Crystal  Space group  Functional  Average nearest-neighbor distance at the 14-coordinate W site [angstrom]
Ge2Si4Ta2W  C2  PBE  2.876
Ge2Si2TiW  C2  PBEsol  2.855